DFT results

[r2SCAN] TaMgN2 (space group I41/amd): E_f = -1.29 eV/atom
[r2SCAN+rVV10] Au2RbAsS4 (space group I222): E_f = -0.40 eV/atom
[r2SCAN] pyrochlore V2Dy2O7: E_f = -3.27 eV/atom
[r2SCAN] PdFe3 (space group Fm-3m): E_f = 0.02 eV/atom
[r2SCAN] PbCaLi (space group P-6m2): E_f = -0.60 eV/atom
[r2SCAN+D4] AuBiSe (space group Pca21): E_f = -0.14 eV/atom
[r2SCAN] Sr3Tm2Ge3O12 (space group Ia-3d): E_f = -2.94 eV/atom
[r2SCAN+rVV10] Hf2Se (space group Pnnm): E_f = -0.89 eV/atom